Computed values

Compound  System  Theory  Remark  Result
monoclinic P21/c Hf0.25Zr0.75O2 with uncompensated V_O on 6.25% of the O sites  cell and ions relaxed to zero stress, single Zr24Hf8O60 SQS cell  HSE06  not checked against measurements  tr(ε^S)/3 (static, relative) 19.1; average ion-clamped dielectric constant ε_∞ 5.38; smallest principal component of the clamped static dielectric tensor 15.9; intermediate principal clamped static permittivity ε^S 19.7; largest principal static ε_r at constant strain 21.7
polar orthorhombic (Pca21) ZrO2 with Tm on 18.8% of the cation sites and compensating vacancies on 4.69% of the O sites  stress-free, one quasi-random Zr26Tm6O61 cell  r²SCAN  the polar phase is strongly distorted  tr(ε^S)/3 (static, relative) 29.5; long-axis (a) static dielectric constant, strain-clamped 23.9; κ along b (static, fixed strain) 27.0; static dielectric constant along the polar c axis at fixed strain 37.5
tetragonal (P42/nmc) HfO2 with Y on 6.25% of the cation sites, Ti on 3.12% of the cation sites and compensating vacancies on 1.56% of the O sites  stress-free, one quasi-random Hf29Y2TiO63 cell  PBEsol  the same calculation in r2SCAN+rVV10 missed its lab check  tr(ε^S)/3 (static, relative) 41.4; smallest principal component of the clamped static dielectric tensor 22.2; intermediate principal clamped static permittivity ε^S 49.8; largest principal static ε_r at constant strain 52.1
t-phase Hf0.5Zr0.5O2 (P42/nmc) with 12.5% Ga (cation-site basis) and 3.12% compensating O vacancies (O-site basis)  coherent with the (111) plane of the polar phase at -2% biaxial strain, in its own most stable orientation, one SQS supercell (Hf14Zr14Ga4O62)  LDA  the same calculation in r2SCAN+rVV10 missed its lab check; the tetragonal cell is distorted, and is tetragonal only on average; linear only in small fields  tr(ε^S)/3 (static, relative) 25.0; zero-frequency out-of-plane permittivity, strain-clamped, with the fourfold axis roughly 55° from the film normal 26.4; smallest principal component of the clamped static dielectric tensor 23.2; intermediate principal clamped static permittivity ε^S 24.2; largest principal static ε_r at constant strain 27.7
tetragonal (P42/nmc) Hf0.5Zr0.5O2 with Sr on 6.25% of the cation sites and compensating vacancies on 3.12% of the O sites  clamped to the polar phase's (001) plane at -2% biaxial strain, in its own lowest orientation, one quasi-random Hf15Zr15Sr2O62 cell  PBEsol  the same calculation in r2SCAN+rVV10 missed its lab check; the tetragonal cell is distorted, and is tetragonal only on average  tr(ε^S)/3 (static, relative) 30.7; static dielectric constant ε_33 along the film normal (fixed strain, 4-fold axis along the normal) 28.0; smallest principal component of the clamped static dielectric tensor 25.1; intermediate principal clamped static permittivity ε^S 29.7; largest principal static ε_r at constant strain 37.2
polar orthorhombic ZrO2 (space group 29) with cation-site Dy at 18.8% and compensating O vacancies on 4.69% of the O sublattice  cell and ions relaxed to zero stress, single Zr26Dy6O61 SQS cell  PBEsol  the polar phase is strongly distorted; a more distorted form of the stress-free polar phase is lower  tr(ε^S)/3 (static, relative) 29.8; long-axis (a) static dielectric constant, strain-clamped 24.2; κ along b (static, fixed strain) 28.3; static dielectric constant along the polar c axis at fixed strain 37.0
monoclinic P21/c HfO2 with uncompensated V_O on 6.25% of the O sites  no external stress, supercell composition Hf32O60  PBEsol  not checked against measurements  tr(ε^S)/3 (static, relative) 18.9; average ion-clamped dielectric constant ε_∞ 5.97; smallest principal component of the clamped static dielectric tensor 15.0; intermediate principal clamped static permittivity ε^S 19.7; largest principal static ε_r at constant strain 21.9
t-phase HfO2 (P42/nmc) with 6.25% Er (cation-site basis) and 1.56% compensating O vacancies (O-site basis)  coherent with the (001) plane of the polar phase at 0% biaxial strain, in its own most stable orientation, one SQS supercell (Hf30Er2O63)  r²SCAN  the same calculation in r2SCAN+rVV10 missed its lab check; the tetragonal cell is distorted, and is tetragonal only on average; linear only in small fields  tr(ε^S)/3 (static, relative) 31.2; static ε^S_33 in the film frame, with the fourfold axis in the film plane 33.7; smallest principal component of the clamped static dielectric tensor 20.5; intermediate principal clamped static permittivity ε^S 29.8; largest principal static ε_r at constant strain 43.3
anatase polymorph of TiO2 with 2 Sc and 1 Mo incorporated substitutionally at Ti sites for every 8 formula units  most stable arrangement identified, unstressed, Cm (No. 8), ideal anatase frame with a ≤ b, mechanically clamped monodomain at 0 K  LDA  the same calculation in r2SCAN+rVV10 missed its lab check; functionals disagree over twofold along one direction  average static permittivity ⟨ε_s⟩ 46.9; static dielectric constant along a 68.2; static κ along the b axis 50.5; static relative permittivity along the c axis 22.0
rutile TiO2 with 2 Ga for Ti and 1 O vacancy in 8 formula units  lowest arrangement found, (110) film clamped to the lattice of IrO2, space group P1, the ideal rutile cell's axes a ≤ b, single domain at 0 K and fixed strain  PBEsol  the same calculation in r2SCAN+rVV10 missed its lab check; for one orientation of the dopants; the cell is polar, so this may be a frozen ferroelectric's response; undoped rutile TiO2 comes out much too soft  average static permittivity ⟨ε_s⟩ 78.9; out-of-plane static dielectric constant 79.7; static dielectric constant along a 54.0; static κ along the b axis 72.9; static relative permittivity along the c axis 110
tetragonal (P42/nmc) ZrO2 with Sr on 3.12% of the cation sites and compensating vacancies on 1.56% of the O sites  clamped to the polar phase's (111) plane at -1% biaxial strain, in its own lowest orientation, one quasi-random Zr31SrO63 cell  r²SCAN  the same calculation in r2SCAN+rVV10 missed its lab check; the tetragonal cell is distorted, and is tetragonal only on average; functionals disagree widely  tr(ε^S)/3 (static, relative) 43.2; zero-frequency out-of-plane permittivity, strain-clamped, with the fourfold axis roughly 55° from the film normal 42.2; smallest principal component of the clamped static dielectric tensor 20.9; intermediate principal clamped static permittivity ε^S 51.5; largest principal static ε_r at constant strain 57.2
polar orthorhombic (Pca21) HfO2  (001) film at -2% biaxial strain  PBEsol  not checked against measurements  tr(ε^S)/3 (static, relative) 20.7; static dielectric constant perpendicular to the film plane at constant strain 21.3; average ion-clamped dielectric constant ε_∞ 5.15; long-axis (a) static dielectric constant, strain-clamped 18.5; κ along b (static, fixed strain) 22.4; static dielectric constant along the polar c axis at fixed strain 21.3